DFT results

Ni substituting for Ru at the Σ7 (321)[-111] symmetric tilt grain boundary in CsCl-type RuAl, 1.0 solute atoms per nm² by DFT-PBEsol (remark: not checked against measurements) -> segregation energy from the same sort of site in bulk RuAl (negative if bound) (most stable site) -0.56 eV
solid Hf(C11H19O4)2(NMe2)2 (C11H19O4 has SMILES CC(C)(C)OC(=O)C=C([O-])OC(C)(C)C), molecular crystal, space group P-1, 4 formula units per primitive cell, hypothetical packing copied from the Ti analogue by rev-vdW-DF2 -> mean Hf-O bond length 2.144 Å, mean Hf-N bond length 2.062 Å, shortest intermolecular O-H contact 2.39 Å, shortest intermolecular H-H contact 2.20 Å, shortest intermolecular C-H contact 2.82 Å
a regular As-As bond with added S near the interface of Al2O3 on As-terminated In0.5Ga0.5As(001), 1.2 Å into the In0.5Ga0.5As from interface 1, the upper As-terminated (001) face of In0.5Ga0.5As against Al2O3 by HISS (remark: one site in one model; a metastable level in HSE06; the same calculation in HSE06 missed its lab check) -> transition level above valence band of In0.5Ga0.5As (-1/-2) 0.82 eV
clean (0001) surface of Co, reaction TiCl3* → TiCl2* + Cl* (further dissociation; following TiCl4 → TiCl3* + Cl*; the grafted Ti is bonded to seven Co of the surface), 0.84 nm² cell by rev-vdW-DF2//r2SCAN+rVV10 (remark: not checked against measurements) -> activation barrier 0.41 eV, reverse barrier 0.14 eV